Computed values

Crystal	Space group	Case	Theory	Remark	Binding energy of one added H atom [eV]	Volume that one added H atom takes up [Å³]	Change of the cell's net moment with one H atom added [μB]
GaIrU	P-62m	H at an interstitial site	r2SCAN meta-GGA	-	-0.33	4.7	0.26
PdThY2	Pnma	H at an interstitial site	r2SCAN meta-GGA	-	0.98	6.1	1.61
Pd3Ca	P63/mmc	H at an interstitial site	r2SCAN meta-GGA	-	0.83	2.8	0.00
Os4LaB4	P42/n	H at an interstitial site	r2SCAN meta-GGA	-	-0.15	2.1	0.00
Al4Pa	Imma	H at an interstitial site	r2SCAN meta-GGA	-	0.08	1.5	0.00
Cd4Pd13Pr6	Im-3m	H at an interstitial site	r2SCAN meta-GGA	4f moments left out	0.29	2.2	0.00
LaThAl4	P6/mmm	interstitial H	r2SCAN meta-GGA	-	0.56	-1.4	0.00
GaCuLaGe2	I4mm	H at an interstitial site	DFT-LDA	-	-0.54	4.4	0.00